Compound  Symmetry  Case  Functional  Remark  Result
ZrCuSiAs  P4/nmm  +2% biaxial strain in the (001) plane  PBE+SOC  -  electronic density of states near the Fermi level (within about 0.2 eV) 0.176 states/eV per atom
SrPt2As2  P4/nmm  -0.75% uniaxial strain along [100]  PBE  doubtful: the k-mesh, or the interpolation on it, may be too coarse  electronic density of states near the Fermi level (within about 0.2 eV) 0.626 states/eV per atom
3R-calcium disilicide  #166  -  PW91  -  electronic density of states near the Fermi level (within about 0.2 eV) 0.229 states/eV per atom; mean carrier speed at the Fermi energy 4.024 10⁵ m/s
TiMoCN  #156  -3.6% biaxial strain in the (10-10) plane  PBEsol  doubtful: the k-mesh, or the interpolation on it, may be too coarse  electronic density of states near the Fermi level (within about 0.2 eV) 0.358 states/eV per atom
lithium aluminide  #227  on the lattice of LiIn  LDA  -  electronic density of states near the Fermi level (within about 0.2 eV) 0.237 states/eV per atom; mean carrier speed at the Fermi energy 5.795 10⁵ m/s
manganese  #229  -  r2SCAN  not the ground state  electronic density of states near the Fermi level (within about 0.2 eV) 1.878 states/eV per atom; mean carrier speed at the Fermi energy 2.443 10⁵ m/s; spin polarization near the Fermi level 76.28 %; stiffness matrix element C11 99.16 GPa; stiffness matrix element C12 346.0 GPa; stiffness matrix element C44 149.7 GPa
CoAg  #187  -  PBEsol  -  electronic density of states near the Fermi level (within about 0.2 eV) 1.138 states/eV per atom; mean carrier speed at the Fermi energy 3.027 10⁵ m/s; spin polarization near the Fermi level -73.41 %; maximum site-projected spin moment 1.818 μ_B
TaNbFe₄In₂  #166  on the lattice of TaNbFe4Al2  PBE  doubtful  electronic density of states near the Fermi level (within about 0.2 eV) 0.152 states/eV per atom
Ti₂CuAl  #65  at 4 GPa  optB88-vdW  -  electronic density of states near the Fermi level (within about 0.2 eV) 1.045 states/eV per atom; mean carrier speed at the Fermi energy 3.026 10⁵ m/s
Pb2ZrNbO6  P4/mmm  -1% biaxial strain in the (001) plane  r2SCAN  -  electronic density of states near the Fermi level (within about 0.2 eV) 0.434 states/eV per atom; total energy per atom referenced to zero strain 3.392 meV/atom; mean in-plane stress (negative in compression) -3.837 GPa
Al2B2N3Sb  P3m1  -  r2SCAN+D3(BJ)  -  electronic density of states near the Fermi level (within about 0.2 eV) 0.085 states/eV per atom
Fe₂PtNi  #10  -  optB88-vdW  -  electronic density of states near the Fermi level (within about 0.2 eV) 0.903 states/eV per atom; mean carrier speed at the Fermi energy 3.079 10⁵ m/s; spin polarization near the Fermi level -55.16 %; maximum site-projected spin moment 2.765 μ_B